First-principles data

With HSE06, we obtain for neutral Va_Se (3-fold site) in Cr4GeSe8 (F-43m) (26-atom cell, from the pure elements) (remark: doubtful: it includes the strain energy of another functional's geometry) an E_f of 1.75 eV.

Calculations on a neutral Cu-on-Si antisite in Ba3Cu3Si2 (R-3m) (32-atom cell, from the pure elements) with PET-MAD-S 1.6 (machine-learned potential) yield an E_f of 1.67 eV.

Calculations on neutral Li_i in CaCoTeO6 (P312) (27-atom cell, from the pure elements) with optB88-vdW (remark: doubtful: it includes the strain energy of another functional's geometry) yield an E_f of -3.88 eV.

With r2SCAN+SOC, we obtain for neutral Va_Hf (13-fold site) in Hf6PtIn2 (P-62m) (27-atom cell, from the pure elements) an E_f of 2.39 eV.

Calculations on neutral Va_Ru (6-fold site) in Hf4Ru7Si6 (Im-3m) (34-atom cell, from the pure elements) with LAK (remark: doubtful: it includes the strain energy of another functional's geometry) yield an E_f of 5.08 eV.

With rev-vdW-DF2, we obtain for neutral Va_Mg (site 2 of 2) in Mg2CdSn3O6 (Cm) (48-atom cell, from the pure elements) (remark: doubtful: it includes the strain energy of another functional's geometry) an E_f of 6.91 eV.

With MACE-MPA-0+D3(BJ) (machine-learned potential), we obtain for a neutral Cs vacancy in CsCu3S2 (P-3m1) (36-atom cell, from the pure elements) an E_f of 3.09 eV.

With r2SCAN, we obtain for neutral Va_S in NiSO4 (Cmcm) (48-atom cell, from the pure elements) (remark: not the ground state) an E_f of 8.90 eV.